V_O in a-In-Ga-O (In:Ga = 1:2), 180-atom sample no. 2 | r²SCAN (remark: a learned potential made the glass; not checked against measurements) | mean energy over all O sites, relative to the most stable form found (charge +2, each only locally relaxed) 1.55 eV | standard deviation of the energy over all O sites (charge +2, each only locally relaxed) 0.69 eV
interstitial hydrogen in amorphous indium gallium zinc oxide (In:Ga:Zn = 4:2:3), 168-atom sample no. 3 | r²SCAN (remark: a learned potential made the glass; not checked against measurements) | mean energy over all O sites, relative to the most stable form found (charge +1) 0.91 eV | standard deviation of the energy over all O sites (charge +1) 0.40 eV
V_O in amorphous In-Ga-Zn-O (In:Ga:Zn = 3:1:1 at. ratio), 168-atom sample no. 4 | r²SCAN (remark: a learned potential made the glass; not checked against measurements) | mean energy over all O sites, relative to the most stable form found (charge +2, each only locally relaxed) 1.50 eV | standard deviation of the energy over all O sites (charge +2, each only locally relaxed) 0.62 eV
interstitial H in amorphous In-Ga oxide (In:Ga = 1:5), 180-atom sample no. 6 | r²SCAN (remark: a learned potential made the glass; not checked against measurements) | mean energy over all O sites, relative to the most stable form found (charge +1) 1.13 eV | standard deviation of the energy over all O sites (charge +1) 0.43 eV
H_i in a-In-Ga-O (In:Ga = 3:1), 180-atom sample no. 7 | r²SCAN (remark: a learned potential made the glass; not checked against measurements) | mean energy over all O sites, relative to the most stable form found (charge +1) 0.77 eV | standard deviation of the energy over all O sites (charge +1) 0.38 eV
interstitial hydrogen in amorphous indium gallium zinc oxide (In:Ga:Zn = 1:3:6), 154-atom sample no. 8 | r²SCAN (remark: a learned potential made the glass; not checked against measurements) | mean energy over all O sites, relative to the most stable form found (charge +1) 0.89 eV | standard deviation of the energy over all O sites (charge +1) 0.42 eV
interstitial H in amorphous In-Ga-Zn oxide (In:Ga:Zn = 2:1:1), 171-atom sample no. 4 | r²SCAN (remark: a learned potential made the glass; not checked against measurements) | mean energy over all O sites, relative to the most stable form found (charge +1) 0.80 eV | standard deviation of the energy over all O sites (charge +1) 0.39 eV
interstitial hydrogen in amorphous indium gallium zinc oxide (In:Ga:Zn = 2:2:1), 168-atom sample no. 6 | r²SCAN (remark: a learned potential made the glass; not checked against measurements) | mean energy over all O sites, relative to the most stable form found (charge +1) 0.91 eV | standard deviation of the energy over all O sites (charge +1) 0.37 eV
interstitial hydrogen in amorphous indium gallium zinc oxide (In:Ga:Zn = 1:2:1), 171-atom sample no. 7 | r²SCAN (remark: a learned potential made the glass; not checked against measurements) | mean energy over all O sites, relative to the most stable form found (charge +1) 0.71 eV | standard deviation of the energy over all O sites (charge +1) 0.34 eV
interstitial hydrogen in amorphous indium gallium zinc oxide (In:Ga:Zn = 1:4:1), 174-atom sample no. 5 | r²SCAN (remark: a learned potential made the glass; not checked against measurements) | mean energy over all O sites, relative to the most stable form found (charge +1) 1.09 eV | standard deviation of the energy over all O sites (charge +1) 0.44 eV
interstitial H in amorphous In-Ga-Zn oxide (In:Ga:Zn = 10:1:1), 177-atom sample no. 2 | r²SCAN (remark: a learned potential made the glass; not checked against measurements) | mean energy over all O sites, relative to the most stable form found (charge +1) 0.97 eV | standard deviation of the energy over all O sites (charge +1) 0.41 eV
missing oxygen atom in a low-density amorphous InGaZnO$_{4}$ network of 5.53 g/cm³, 168-atom sample no. 8 | r²SCAN (remark: a learned potential made the glass; not checked against measurements) | mean energy over all O sites, relative to the most stable form found (charge +2, each only locally relaxed) 1.41 eV | standard deviation of the energy over all O sites (charge +2, each only locally relaxed) 0.68 eV
V_O in amorphous In-Ga-Zn-O (In:Ga:Zn = 5:1:3 at. ratio), 168-atom sample no. 3 | r²SCAN (remark: a learned potential made the glass; not checked against measurements) | mean energy over all O sites, relative to the most stable form found (charge +2, each only locally relaxed) 1.69 eV | standard deviation of the energy over all O sites (charge +2, each only locally relaxed) 0.70 eV
V_O in a-Ga-Zn-O (Ga:Zn = 1:1), 162-atom sample no. 4 | r²SCAN (remark: a learned potential made the glass; not checked against measurements) | mean energy over all O sites, relative to the most stable form found (charge +2, each only locally relaxed) 2.06 eV | standard deviation of the energy over all O sites (charge +2, each only locally relaxed) 0.83 eV
V_O in a-Ga-Zn-O (Ga:Zn = 1:5), 150-atom sample no. 7 | r²SCAN (remark: a learned potential made the glass; not checked against measurements) | mean energy over all O sites, relative to the most stable form found (charge +2, each only locally relaxed) 1.61 eV | standard deviation of the energy over all O sites (charge +2, each only locally relaxed) 0.71 eV
H interstitial in amorphous In$_{2}$O$_{3}$, 180-atom sample no. 4 | r²SCAN (remark: a learned potential made the glass; not checked against measurements) | mean energy over all O sites, relative to the most stable form found (charge +1) 0.93 eV | standard deviation of the energy over all O sites (charge +1) 0.37 eV